According to rVV10, Au2SnBr6 [R-3] (at 4 GPa) (remark: without LO-TO splitting) has an ω_max(Γ) of 200 cm⁻¹.

According to r2SCAN+SOC, LaPt2ZnSi2 [P-3m1] has an average DOS within approximately ±0.2 eV of the Fermi level of 0.425 states/eV per atom.

According to SevenNet-l3i5 (machine-learned potential), AgLiYBa [I4/mmm, no. 139] has a S-wave velocity of the polycrystalline material of 1.439 km/s and a Debye temperature from elastic constants of 152.2 K.

At the rVV10 level, VCa₂I₆ [P-31m, no. 162] shows an arithmetic mean of the Voigt and Reuss shear moduli of 8.42 GPa, a Hill Young's modulus E_H of 21.76 GPa, a C11 of 37.70 GPa, a C12 of 11.14 GPa, a C13 of 9.58 GPa and a C33 of 24.74 GPa.

At the GAM level, TaBiS₄ [I4₁/a, no. 88] shows a computed band gap E_g of 1.07 eV.

At the GGA-PBEsol level, strontium stannate [Cmcm, no. 63] shows a bulk modulus of 136 GPa.

According to OFR2, CuAuZr₂ [P4/mmm, no. 123] has an atomic volume of 18.2 A^3/atom.

According to GGA-PBEsol, InLa₂Ge [Amm2, no. 38] (remark: without LO-TO splitting) has an ω_max(Γ) of 171 cm⁻¹.

At the HSE level, MgCd3Se3Te [P3m1] (on the lattice of MgZn3Se3Te) shows a computed band gap E_g of 1.36 eV.

At the HSE level, MoNb₅ [Cmmm, no. 65] (remark: without LO-TO splitting) shows an ω_max(Γ) of 245 cm⁻¹.

At the r²SCAN level, Pt₃Pd₃Hf₂ [Fmmm, no. 69] shows a computed band gap E_g of 0.00 eV.

At the HSE level, Ca₃MgSr₂Ba₆ [Imm2, no. 44] (+1.5% strain along [100], no Poisson relaxation) shows a computed band gap E_g of 0.00 eV.